Calculated properties

A (11-20) surface slab of Ta$_2$CS (about 8 Å thick (on the ordered crystal's own axes)) was studied in r2SCAN+SOC, where its vacuum work function equals 4.03 eV.
The (001) surface plane of Sc$_2$Pt in Pnma (16.5 Å film) was studied in PBEsol, where its vacuum work function equals 2.49 eV.
The (001) surface of FeTi2S4 in C2/m (10.0 Å film) was studied in PBE (remark: doubtful), where its vacuum work function equals 5.05 eV.
Within PBEsol, the (10-10) surface plane of ZrN in P6$_3$/mmc (11.1 Å film) is found to have a vacuum work function of 2.70 eV. Experiment gives ZrN (Fm-3m) a work function of 3.9 eV.
Within PBE, the (100) surface plane of HfSiTe in P4/nmm (3.7 Å film) is found to have a vacuum work function of 4.37 eV.
Within PBE, the (111) surface plane of bcc In (18.7 Å film) is found to have a vacuum work function of 3.74 eV. Measurements on In (phase not stated) find a work function of 4.12 eV (polycrystal or average over low-index faces).
Within PBE, the (010) surface plane of NbMo in Cmmm (9.1 Å film) is found to have a vacuum work function of 4.46 eV.
The (001) surface of Ta3Ge5Si in C2 (13.5 Å film) was studied in PBE, where its vacuum work function equals 4.46 eV.